DFT results

aqueous oxidation of the Si-Si bond of SiH3-SiH3 (a cluster model of silicon) by peracetic acid with HF, one-step oxidation by 1 molar preassociated etchant with 3 added explicit waters by ωB97M-V/C-PCM//B3LYP-D4 (remark: this method missed its lab check; the change with temperature is unreliable) → decadic logarithm of the Eyring–Polanyi rate per bond in s⁻¹ at 80 °C with the pre-formed etchant complex at 1 mol dm⁻³ -7.4
aqueous oxidation of the Si-C bond of SiF3-CH3 (a cluster model of a low-k organosilicate) by HO2⁻, extra explicit H2O: 3, etchant: 1 mol/L, reaction type: multistep oxidation by PBE0-D3(BJ)/SMD//B3LYP-D4 (remark: this method missed its lab check; the change with temperature is unreliable; B3LYP-D4 and ωB97M-V disagree, so the saddle may be misplaced) → log10 of the pseudo-first-order Eyring rate constant per bond in s⁻¹ at 80 °C and 1 mol/L etchant -3.0